With HSE06 ΔSCF on r²SCAN+rVV10 geometries, we obtain for an O atom (in HO2; bonded to H and O) of reacted O2 (turned into HO2 (with H from the slab, on Si)) on α-cristobalite SiO2(101) bearing 4.9 Si-H bonds per nm² (adsorbed at an areal density of 0.61/nm²) (remark: its lab check passed, but had no case like this; other products may be lower; less sure, as electrons probably drifted into a level that the hole pulls down) an O 1s core ionization energy (relative to the vacuum level of the surface with no adsorbate, calibrated using one experimental peak) of 539.81 eV and a XPS chemical shift of O 1s from the substrate component of 2.18 eV. With HSE06 ΔSCF on r²SCAN+rVV10 geometries, we obtain for a surface O atom (bonded to 3 Hf, and to Co of the adsorbate; 1.2 Å below the adsorbate-free surface's top heavy atom) beside the adsorbed product of the step Co(CO)3(NO) → Co(CO)2(NO)* + CO on hydroxylated m-HfO2(-111) with terminal and bridging OH coverages of 2.3 and 2.3 nm⁻² (adsorbed at an areal density of 0.76/nm²) (remark: its lab check passed, but had no case like this; the product may have lower forms; less sure, as electrons probably drifted into a level that the hole pulls down) an O 1s core ionization energy (relative to the vacuum level of the surface with no adsorbate, calibrated using one experimental peak) of 535.63 eV and a XPS chemical shift of O 1s from the substrate component of 0.43 eV.